Simulation summary

With r2SCAN+rVV10, we obtain for a surface Zn atom (bonded to 3 O, and to N of the adsorbate; 1.5 Å below the adsorbate-free surface's top heavy atom) beside intact adsorbed SiMe3(NMe2) on pristine surface of amorphous InGaZnO4 (coverage 0.86 × 10¹⁴ cm⁻²) (remark: one small patch, and a learned potential made the glass) a Zn-O bond length (min) of 1.92 angstrom, a largest bond length d(Zn–O) of 2.07 angstrom and a d(Zn–N_ads) of 2.07 angstrom.
Calculations on a surface Zn atom (bonded to 5 O; 1.1 Å below the adsorbate-free surface's top heavy atom; one of 2 alike) beside intact adsorbed aniline on hydroxyl-terminated wurtzite ZnO(0001) with bridging OH at a surface density of 5.6 nm⁻² (coverage 0.92 × 10¹⁴ cm⁻²) with r2SCAN+rVV10 (remark: the slab has an unscreened polarization field; a bond of the surface opens) yield a Zn-O bond length (min) of 1.99 angstrom and a largest bond length d(Zn–O) of 2.22 angstrom.